First-principles data

one HF molecule on free-standing monolayer h-BN with a divacancy / RPBE-D3(0) on r2SCAN+rVV10 geometries (remark: r2SCAN+rVV10 missed its lab check on the few such cases measured; bonds of the sheet break open; one such state, which may not be the lowest) / energy relative to the free gas (dissociated and chemisorbed) -4.45 eV
one CO molecule on free-standing pristine hexagonal bilayer SiO2 / RPBE-D3(0) on r2SCAN+rVV10 geometries (remark: r2SCAN+rVV10 missed its lab check on the few such cases measured; partly strain, at r2SCAN+rVV10's lattice constant) / energy relative to the free gas (at the transition state for passing through) 0.95 eV / barrier to pass through the sheet from its physisorption well 1.07 eV / barrier from its well within the opening to the highest point of its way through 0.75 eV
one HCl molecule interacting with a free-standing graphene sheet with a ring hexavacancy whose 6 edge atoms are each bonded to one H atom / HSE06-D3(BJ) on r2SCAN+rVV10 geometries (remark: r2SCAN+rVV10 missed its lab check on the few such cases measured; partly strain, at r2SCAN+rVV10's lattice constant) / energy relative to the free gas (at the transition state for passing through) 2.45 eV / barrier to pass through the sheet from its physisorption well 2.68 eV
one Xe atom on free-standing monolayer h-BN with a ten-atom hole (two fused rings) whose 8 rim atoms each carry one H, the relaxed defect's two sides differ, and one is called the upper / rev-vdW-DF2 on r2SCAN+rVV10 geometries (remark: r2SCAN+rVV10 missed its lab check on the few such cases measured; partly strain, at r2SCAN+rVV10's lattice constant) / energy relative to the free gas (at the transition state for passing through) 0.47 eV / barrier to pass through the sheet from its physisorption well on the upper side 0.62 eV
one H2O molecule on free-standing pristine monolayer InSe / HSE06-D3(BJ) on r2SCAN+rVV10 geometries (remark: r2SCAN+rVV10 missed its lab check on the few such cases measured; bonds of the sheet break open; partly strain, at r2SCAN+rVV10's lattice constant) / energy relative to the free gas (at the transition state for passing through) 1.72 eV / barrier to pass through the sheet from its physisorption well 1.89 eV
single helium atom on a pristine suspended graphene membrane / RPBE-D3(0) on r2SCAN+rVV10 geometries (remark: r2SCAN+rVV10 missed its lab check on the few such cases measured; partly strain, at r2SCAN+rVV10's lattice constant) / energy relative to the free gas (at the transition state for passing through) 10.64 eV / barrier to pass through the sheet from its physisorption well 10.67 eV
system of one He atom and a single unsupported 1H-MoS2 sheet without defects / rev-vdW-DF2 on r2SCAN+rVV10 geometries (remark: r2SCAN+rVV10 missed its lab check on the few such cases measured; partly strain, at r2SCAN+rVV10's lattice constant) / energy relative to the free gas (at the transition state for passing through) 5.35 eV / barrier to pass through the sheet from its physisorption well 5.37 eV
one Ne atom on free-standing monolayer h-BN with a divacancy / RPBE-D3(0) on r2SCAN+rVV10 geometries (remark: r2SCAN+rVV10 missed its lab check on the few such cases measured; bonds of the sheet break open; partly strain, at r2SCAN+rVV10's lattice constant) / energy relative to the free gas (at the transition state for passing through) 3.41 eV / barrier to pass through the sheet from its physisorption well 3.44 eV / barrier from its well within the opening to the highest point of its way through 3.44 eV
one Ar atom on free-standing monolayer h-BN with a four-atom hole (one N and its three neighbours) whose 6 rim atoms are replaced by O / RPBE-D3(0) on r2SCAN+rVV10 geometries (remark: r2SCAN+rVV10 missed its lab check on the few such cases measured; partly strain, at r2SCAN+rVV10's lattice constant) / energy relative to the free gas (at the transition state for passing through) 1.63 eV / barrier to pass through the sheet from its physisorption well 1.72 eV
one Ne atom on free-standing monolayer 1H-WSe2 with two Se vacancies, one in each face and as close as they can be / RPBE-D3(0) on r2SCAN+rVV10 geometries (remark: r2SCAN+rVV10 missed its lab check on the few such cases measured; bonds of the sheet break open; new bonds form within the sheet; partly strain, at r2SCAN+rVV10's lattice constant) / energy relative to the free gas (at the transition state for passing through) 5.35 eV / barrier to pass through the sheet from its physisorption well 5.42 eV
system of one Ar atom and a single unsupported 1H-MoSe2 sheet without defects / HSE06-D3(BJ) on r2SCAN+rVV10 geometries (remark: r2SCAN+rVV10 missed its lab check on the few such cases measured; partly strain, at r2SCAN+rVV10's lattice constant) / energy relative to the free gas (at the transition state for passing through) 11.15 eV / barrier to pass through the sheet from its physisorption well 11.28 eV
single He atom on free-standing single-layer 1H-WS2 with a monovacancy in the upper S plane / rev-vdW-DF2 on r2SCAN+rVV10 geometries (remark: r2SCAN+rVV10 missed its lab check on the few such cases measured; partly strain, at r2SCAN+rVV10's lattice constant) / energy relative to the free gas (at the transition state for passing through) 5.63 eV / barrier to pass through the sheet from its physisorption well on the upper side 5.66 eV